Calculations on a surface Ti atom (bonded to 6 O; 1.5 Å below the adsorbate-free surface's top heavy atom) beside intact adsorbed SiHCl3 on hydroxylated (001) face of anatase-phase TiO2 bearing 4.7 terminal OH groups per square nanometer (adsorbed at an areal density of 0.78/nm²) with r²SCAN+rVV10 (remark: the real surface's full reconstruction is left out) yield a minimum bond distance r_min(Ti–O) of 1.80 Å and a longest Ti-O bond distance of 2.14 Å.